Calculated properties

At the DFT-HSE06 level, LiGeSbO5 (C2/c) shows a calculated direct band gap of 4.39 eV, a calculated band gap including spin-orbit coupling of 4.39 eV and a calculated minimum direct band gap with spin-orbit coupling of 4.39 eV. At the DFT-r2SCAN level, BaZn4Sn3 (P4/mmm) shows an imaginary dielectric function ε_2 (interband only) at 3 eV of 22 and an imaginary dielectric function ε_2 (interband only) at 5 eV of 4.9.